## bare W(110) slab, reaction [C2H3O2]* + Hf(MeCp)2Me2 → Me* + [C2H3O2]Hf(MeCp)2Me* (Hf(MeCp)2Me2 = dimethylbis(methylcyclopentadienyl)hafnium) at a full inhibitor layer of acetic acid (bound by AcOH → C2H3O2* + ½ H2; 7.4 per nm²), at a gas pressure of 10 Pa, in a 1.48 nm² simulation cell
transition-state theory on r²SCAN+rVV10 results
remark: not checked against measurements; from a constrained structure, not a true saddle; with estimated vibrations
log10 of the prefactor of the reaction from the adsorbed state in s⁻¹ (250 °C): 11.3
log10 of the rate constant of the reaction from the adsorbed state in s⁻¹ (250 °C): -52.5

## bare Cu(111), reaction [C4H10Si]H* + Ru(EtCp)2 → [C4H10Si]Ru(EtCp)* + EtCpH (Ru(EtCp)2 = bis(ethylcyclopentadienyl)ruthenium) at a full inhibitor layer of butylsilane (bound by SiH3(nBu) → SiC4H11* + ½ H2; 6.1 per nm²), 1.48 nm² cell, gas at 10 Pa
transition-state theory on r²SCAN+rVV10 results
remark: not checked against measurements; from a constrained structure, not a true saddle; with estimated vibrations
log10 of the prefactor of the reaction from the adsorbed state in s⁻¹ (250 °C): 13.9
log10 of the rate constant of the reaction from the adsorbed state in s⁻¹ (250 °C): -82.5